Computed values

[DFT-PBEsol] Cd₂SbPO₆, two-dimensional crystal (remark: doubtful: the cell and its end members may not have kept one structure): enthalpy of mixing from the two-dimensional end members CdPO₃ and CdSbO₃ of the same structure type = 20.90 meV per atom